DFT results

formula; symmetry; functional; ΔHf [eV per atom]
Ca3P; P21/m, #11; r²SCAN+rVV10; -0.8
Ba8Ni2Rh; C2/m, #12; r²SCAN+rVV10; 0.0
Na2TmYTe4; P2/m, #10; r²SCAN+rVV10; -1.6
Ir5Ga; Cmmm, #65; DFT (r2SCAN); -0.1
Pd6PtBi2; C2/m, #12; DFT (r2SCAN); -0.2
Ba3LaTa3O12; R3m, #160; DFT (r2SCAN); -3.3
YNi2Si2; I4/mmm, #139; DFT (r2SCAN); -0.9
Y3Fe; Cmcm, #63; DFT (r2SCAN); 0.1
ordered W0.1875Mo0.8125; Amm2, #38; DFT (r2SCAN); 0.0
Cu3ZnFe4O12; Im-3, #204; r²SCAN+U; -1.1
Y2ZnTe4; Pnma, #62; r²SCAN+rVV10; -1.3
Sr8RhAu2In; P2/m; DFT (r2SCAN); -0.4
AcPuN2I; P21/m, #11; r²SCAN+rVV10; -1.6
AgCu2NbSe4; P-42m, #111; r²SCAN+rVV10; -0.5
LaGa2Ge; P4/mmm, #123; DFT (r2SCAN); -0.5
Fe(N2H4)(PO4); Pccn; DFT (r2SCAN); -1.2